First-principles data

[DFT-r2SCAN] BaCaAgAu in Amm2: calculated energy gap = 0.0 eV
[DFT-HSE06] bismuth niobate in C2/c: calculated energy gap = 3.7 eV [lab value: BiNbO4 (phase not stated): band gap 2.6 eV]
[DFT-HSE06] LaPtP in P63/mmc: calculated energy gap = 0.0 eV
[DFT-HSE06] Zr2(PO4)2(SeO4) in Cc: calculated energy gap = 5.4 eV
[DFT-HSE06] S2SeSn3 in Immm: calculated energy gap = 0.0 eV
[DFT-HSE06] O5Sc2Ti in Pnma: calculated energy gap = 4.9 eV
[DFT-HSE06] Bi2TeS2 in R-3m: calculated energy gap = 1.7 eV
[DFT-HSE06] Ru2TeSe3 in Pm: calculated energy gap = 0.0 eV
[DFT-HSE06] B6LiSi in Cmce: calculated energy gap = 2.4 eV
[r2SCAN+rVV10] Cl3NpO in P42/mnm: calculated energy gap = 1.1 eV
[DFT-HSE06] Ag4Te2Se in C2/m: calculated energy gap = 0.0 eV
[DFT-HSE06] Ag2S4SbTe in C2/c: calculated energy gap = 0.0 eV
[DFT-HSE06] Al2S4V in C2/m: calculated energy gap = 2.7 eV
[DFT-HSE06] K2Co(HPO3)2·2H2O in C2/m: calculated energy gap = 5.0 eV
[DFT-HSE06] F4PdTl2 in I4/mmm: calculated energy gap = 3.3 eV
[DFT-HSE06] AcCsMo2O8 in P-3m1: calculated energy gap = 5.8 eV
[DFT-HSE06] Li2AgHgF8 in P-1: calculated energy gap = 2.2 eV
[DFT-HSE06] BaCo4O7Yb in Cc: calculated energy gap = 1.9 eV
[r2SCAN+rVV10] CeSTe in Pnma: calculated energy gap = 0.0 eV
[DFT-r2SCAN] Ba3ScNp2O9 in Cm: calculated energy gap = 0.8 eV
[DFT-HSE06] FeLuO6Sr2 in Fm-3m: calculated energy gap = 2.5 eV
[DFT-HSE06] monoclinic strontium cobalt tungstate: calculated energy gap = 3.4 eV
[GW (G0W0 from r2SCAN)] Ag3F7Zr in Cm: calculated energy gap = 4.5 eV
[DFT-r2SCAN] Ba3Ca5Sr in P63/mcm: calculated energy gap = 0.0 eV
[r2SCAN+rVV10] AtBrIn in Cm: calculated energy gap = 2.3 eV
[DFT-HSE06] Ba2N2Zn in I4/mmm: calculated energy gap = 1.3 eV
[DFT-HSE06] CLa14O7Sb8 in P4bm: calculated energy gap = 0.0 eV
[GW (G0W0 from r2SCAN)] Cr2MnO8 in P-3: calculated energy gap = 2.8 eV
[DFT-HSE06] holmium gallium garnet (Ho3Ga5O12) (remark: 4f levels left out): calculated energy gap = 5.3 eV
[DFT-HSE06] F6InRbSn in P312: calculated energy gap = 4.8 eV
[DFT-HSE06] gallium oxide in P63/mmc: calculated energy gap = 3.9 eV [lab value: Ga2O3 (C2/m): band gap 4.9 eV (direct)]
[DFT-HSE06] Br12MnSc7 in R-3: calculated energy gap = 0.3 eV